Simulation summary

Crystal  Space group  System  Theory  Remark  Ionization energy [eV]
(11-20)-oriented Al₂PAs surface  R3m  4.0-Å-thick slab  SCAN  -  6.10
(0 1 0)-oriented Nb₂AsP surface  Pc  14.3-Å-thick slab  DFT-r2SCAN  -  4.02
Ga2AlSb3  Imm2  (100) surface, 4.3 Å film  DFT-r2SCAN  -  5.14
2H-SiC  P63mc  (11-20) surface, 4.6 Å film, hydrogen-capped  PBE+D3  -  5.50
Ge₅SiAsP₅  Cm  nanosheet, 3-layer stack  DFT (LDA)  doubtful  4.97
(0 1 0)-oriented In₂GaP₂As surface  Imm2  12.3-Å-thick slab  HSE06@PBE  -  5.33
(11-20)-oriented In₄NP₂As surface  R3m  6.1-Å-thick slab  RPBE  -  4.76
Al₂TeSe  -  nanosheet  PBE0@PBE  doubtful  5.95
Ga3PAsSb  P3m1  (11-20) surface, 4.1 Å film  DFT-PBE  -  5.07
(0001)-oriented InGaO₃ surface  R-3  4.8-Å-thick slab  DFT-PBE  -  5.29
ScBiSb2Te6  Cm  sheet, 2 layers  rVV10  doubtful  5.61
Pb₄SO₃  -  nanosheet  LAK  -  4.30
InGaSb2  Pmn21  (100) surface, 6.7 Å film  HSE06+D3(BJ)  -  5.27
(1 0 0)-oriented HfO₂ surface  P4₂/nmc  9.0-Å-thick slab  SCAN  -  5.35
arsenopyrite (FeAsS)  -  (0 1 0) face, 11.2-Å-thick slab  DFT-PBEsol  doubtful  4.85
(11-20)-oriented YAlN₂ surface  R-3m  4.8-Å-thick slab  DFT (LDA)  -  3.52
(1 1 0)-oriented LiAsSe₂ surface  C2/m  16.2-Å-thick slab  HSE06@PBE  -  5.25
(1 0 0)-oriented Sr₂HfZrO₆ surface  I4/m  5.7-Å-thick slab  DFT-PBEsol  -  5.30
BiSbTe3  -  sheet  r2SCAN+D3(BJ)  doubtful  5.40
(1 1 0)-oriented zinc-blende SiGe surface  F-43m  H-terminated 4.0 Å slab  DFT-HSE06  -  5.47
WMoSe₄  -  nanosheet  rVV10  -  5.31
(0 1 0)-oriented Ge₂BiSbTe₅ surface  Cm  9.1-Å-thick slab  DFT-HSE06  doubtful  4.97
(1 0 0)-oriented YSc₃In₂N₆ surface  C2/m  9.8-Å-thick slab  DFT-PBEsol  -  4.19
(1 0 0)-oriented Pb₅S₃Se₂ surface  Imm2  6.4-Å-thick slab  DFT-PBE  -  4.58
(0 1 0)-oriented SnGe₂C₃ surface  Imm2  H-terminated 10.0 Å slab  DFT-r2SCAN  -  4.41
LiNO2  Imm2  (100) surface, 9.9 Å film  DFT-PBE  -  6.37
M-YTaO4  C2/c  (010) surface, 5.5 Å film  DFT-PBEsol  -  6.95
(11-20)-oriented InAlN₂ surface  R3m  9.9-Å-thick slab  DFT-PBEsol  -  5.26
GaAlO3  R-3  (0001) surface, 8.8 Å film  HSE06@PBE  -  7.95
(0 0 1)-oriented rock-salt LiCl surface  Fm-3m  12.9-Å-thick slab  PBE+D3  -  6.94
rutile GeO2  P42/mnm  (001) surface, 5.8 Å film  PBE+rVV10L  -  8.18
(0 0 1)-oriented GeSi₃ surface  C2/m  H-terminated 13.4 Å slab  HSE06@PBE  -  5.09